Computed values

Within r2SCAN+rVV10//rev-vdW-DF2, H elimination from cyclo[CH₂CH₂CHCHCH]* on Mo(110) to give CpH* + H* (remark: not checked against measurements) is found to have a reaction energy with each species adsorbed separately of -0.70 eV.
Within optB88-vdW//rev-vdW-DF2, the elementary step Ir(CH₂CHCH)* → Ir* + CH₂CHCH* on the Al/Ir-terminated IrAl(110) slab (remark: this method puts whole depositions too far uphill) is found to have a reaction energy with each species adsorbed separately of 0.86 eV.
The reaction O-H* + SiMe3Cl → O-SiMe3* + HCl (SiMe3Cl = chlorotrimethylsilane) on non-crystalline Al₂O₃ with 7.2 surface OH groups per square nanometer (1.11 nm² supercell) was studied in HSE06-D3(BJ)//r2SCAN+rVV10 (remark: not checked against measurements; one patch of a glass that a learned potential made; other bonds change too; the slab has a lower form), where its ΔEr for forming the adsorbed products from the non-interacting reactants equals -0.81 eV, its net reaction energy with reactants and products at infinite separation equals -0.47 eV and its by-product desorption energy equals 0.35 eV.
The reaction C4H12NOSi* + H* → C4H13NOSi at a full inhibitor layer of bis(dimethylamino)dimethylsilane (bound by SiMe2(NMe2)2 + H* → SiC4H12N* + C2H7N; 2.1 per nm²) on amorphous SiO2 with 4.1 OH per nm² (1.45 nm² cell) was studied in optB88-vdW//r2SCAN+rVV10 (remark: r2SCAN+rVV10 missed its lab check on layers' densities and losses; one patch of a glass that a learned potential made; the slab has a lower form), where its reaction energy with products at infinite separation equals 2.53 eV.